DFT results

compound	space group	case	theory	remark	result
AlGa3InY3N8	Pm, monoclinic	+2% [001] uniaxial strain	DFT-PBE	-	lattice parameter a 5.965 Å; b lattice parameter 3.465 Å; lattice constant c 11.30 Å; volumetric mass density 5.188 g cm⁻³; average nearest-neighbor distance 2.035 Å; shortest In nearest-neighbour distance 2.137 Å
orthorhombic caesium lead bromide	-	-1% [100] uniaxial strain	DFT-PBEsol	doubtful: the result may have an error that comes from the set-up or the analysis	electron band mass 0.60 m_0